Simulation summary

Calculations on Si0.52Mg0.37Al0.11Ox glass with r2SCAN+rVV10 (remark: a learned potential made the glass) yield a mass per unit volume of 2.691 g/cm^3, an E of 93.0 GPa, an average cation coordination of 4.35, an average bond length d_avg of 1.812 Å and an energy of formation of -3.00 eV/atom.
Calculations on amorphous Al64Y19La17 oxynitride with 50% N with r2SCAN (remark: a learned potential made the glass) yield a total dielectric constant (electronic + ionic) of 14.7.